Calculated properties

| Crystal | Symmetry | System | Theory | Remark | Result |
|---|---|---|---|---|---|
| MoS2 | P-3m1 | - | r2SCAN+rVV10 | - | calculated monolayer bandgap Eg 0.00 eV |
| BaAlNbO5 | C2/c | Al on Nb's site | r2SCAN with HSE06 band edges | - | ZPL energy for electron capture by the -1 charge state 2.49 eV; relaxation energy for electron capture in charge state -1 1.13 eV; mean phonon energy Eph for capture of an electron by the -1 charge state 67 meV; lower bound on the HR factor for electron capture at charge -1 16.8; classical activation energy for non-radiative electron capture by a centre of charge -1 0.41 eV; luminescence band maximum for radiative capture of an electron by the defect with charge -1 1.37 eV |
| Sr₃Al₃Ge₂SbO₁₄ | #150 | (101̄0)-oriented surface, terminated by O over Sr | r2SCAN | - | Δz of surface O (positive away from the slab center) -0.10 Å |
| Sr₄CaO₅ | #87 | O vacancy, 2b site (0, 0, 0.5) | r2SCAN with HSE06 band edges | further charges may be stable | ZPL energy for electron capture by the +2 charge state 2.45 eV; relaxation energy for electron capture in charge state +2 0.85 eV; mean phonon energy Eph for capture of an electron by the +2 charge state 45 meV; lower bound on the HR factor for electron capture at charge +2 18.8; classical activation energy for non-radiative electron capture by a centre of charge +2 0.76 eV; luminescence band maximum for radiative capture of an electron by the defect with charge +2 1.60 eV |
| BeZnSi₂As₄ | #82 | Si-site P, 2d site at (0, 0.5, 0.75), at the chemical potential limit giving the lowest defect formation energy | r2SCAN with HSE06 band edges | - | defect formation energy at mid-gap 1.09 eV |
| La2MgTiO6 | P21/c | (10-1) surface, ending in O over O and O | r2SCAN | - | Δz of surface O (positive away from the slab center) -0.30 Å |
| Ga₂O₃ | - | diffusion of interstitial Li, β-phase, singly positive | HSE06 | this method missed its lab check | migration barrier along [0 1 0] 0.35 eV |
| YSc₃O | #14 | (001)-oriented surface, terminated by 0.5 Y (out of YSc) over Y₀.₅Sc (out of YSc), Sc₂O, Sc₂O, YSc, YSc and Sc₂O | r2SCAN | - | surface energy γ 1.39 J/m^2 |
| KZr(HPO₄)(PO₄) | #13 | O-site Cl, 4g (0.25, 0.29, 0.21), in the defect's most favourable growth limit | r2SCAN with HSE06 band edges | - | defect formation energy at mid-gap 1.37 eV |
| monoclinic HfO₂ | #14 | Y–C defect pair (Y_{Hf}–C_{O}) | PBE0 | C_O–Y_Hf(+5) has rearranged away from the named sites; C_O–Y_Hf(+5) may not be converged | charge-state transition level (5+/3+) referenced to the VBM 2.68 eV |
| In₀.₆₅Sc₀.₃₅TaO₄ | #13 | random substitutional alloy | HSE06 | - | energy of the lowest conduction band near the k-point (0.12, 0, −0.36) above the valence-band top 5.61 eV; Eg to the CB edge at the BZ-boundary k-point (0, 0.5, 0) 5.62 eV; energy gap to the conduction band edge at the Γ point 5.75 eV; energy of the lowest conduction band near the k-point (0.27, 0.5, −0.36) above the valence-band top 5.76 eV; energy of the lowest conduction band near the k-point (0.36, 0, 0.39) above the valence-band top 5.84 eV; energy of the lowest conduction band near the k-point (0.05, 0.5, −0.34) above the valence-band top 5.85 eV |
| monoclinic ZrO₂ | #14 | Zr vacancy | HSE06 | v_Zr can rearrange into a lower defect | metastable charge-state transition level (2-/3-) referenced to the VBM 2.27 eV; metastable charge-state transition level (2-/3-) under the CBM 2.93 eV; metastable charge-state transition level (3-/4-) referenced to the VBM 1.73 eV; metastable charge-state transition level (3-/4-) under the CBM 3.48 eV |